Formula; Space group; System; Theory; Remark; Calculated E_gap [eV]
Cd2PtZn; P4/mmm; -; PBEsol; -; 0.00
BaFCl; F-43m; -; GW (G0W0 from PBEsol); -; 8.54
WMoSeTe3; P3m1; at 3 GPa; GW (G0W0 from PBE); doubtful; 0.80
TiZrSi2; Pmc2_1; -1% axial strain in the [100] direction; LDA; -; 0.00